Calculated properties

NiMg (Pm-3m), Pt dopant on a Ni site, 1 in 16
functional: r²SCAN+rVV10
DOS near E_F (about ±0.4 eV): 0.441 states/eV per atom

FePtNi6 (P4/mmm), neutral Ni on the Pt site, 32-atom cell
functional: DFT (PBE)
DOS near E_F (about ±0.4 eV): 1.230 states/eV per atom
spin polarisation near the Fermi level: -57.18 %
total spin magnetic moment of the cell: 28.26 μ_B
highest spin moment of any atom: 2.909 μ_B